Simulation summary

* MgHgSi2O6 [C2/c]: DFT-r2SCAN shear modulus of elasticity 56 GPa, Young modulus 143 GPa
* Y2ZnSe4 [P63mc]: r²SCAN+rVV10 shear modulus of elasticity 25 GPa, Young modulus 67 GPa
* TlBa2RhNb2O9 [P-3m1]: DFT-r2SCAN shear modulus of elasticity 102 GPa, Young modulus 258 GPa
* CeZr2CN2 [C2/m]: DFT-PBEsol shear modulus of elasticity 139 GPa, Young modulus 343 GPa
* iron(II) nitrate [Pbca]: r²SCAN+U+rVV10 shear modulus of elasticity 11 GPa, Young modulus 30 GPa
* WCo4GeB2 [I4/mcm]: DFT-r2SCAN shear modulus of elasticity 77 GPa, Young modulus 204 GPa
* Zr7N10 [C2/m]: DFT-r2SCAN shear modulus of elasticity 79 GPa, Young modulus 197 GPa
* Mn5AlB6 [Pmmm]: DFT-r2SCAN shear modulus of elasticity 157 GPa, Young modulus 365 GPa
* Y2Zr5O13 [R3]: DFT-r2SCAN shear modulus of elasticity 97 GPa, Young modulus 253 GPa
* Sc8B8N3Cl [P3m1]: DFT-r2SCAN shear modulus of elasticity 149 GPa, Young modulus 346 GPa
* Nb2Sb3S4 [P-1]: r²SCAN+D4 shear modulus of elasticity 20 GPa, Young modulus 51 GPa
* Al4B6O15 [R3]: DFT-r2SCAN shear modulus of elasticity 80 GPa, Young modulus 195 GPa